First-principles data

Calculations on BaGa₄O₉Sr₂ (R32, rhombohedral) with hybrid DFT (HSE06) yield a computed Eg (direct) of 3.990 eV.
With TPSSh, we obtain for ordered Ca₂NCl₀.₅I₀.₅ (P6̄m2, hexagonal) (at 2 GPa) a computed Eg (direct) of 3.247 eV.